Computed values

Q: What does PBE+D3(BJ) give for Li2OS [P6_3mc, no. 186] (remark: doubtful: the cell and its end members may not have kept one structure)?
A: The energy of mixing from LiO and LiS in the P63/mmc structure is 67.28 meV/atom.